DFT results

Task: estimate the DFT (PBEsol) result for LiBaBiI3Cl3 (space group P1) (remark: doubtful: the cell and its end members may not have kept one structure).
Answer: enthalpy of mixing ΔH_mix from the P312 end members LiBaBiCl6 and LiBaBiI6 -8.58 meV/atom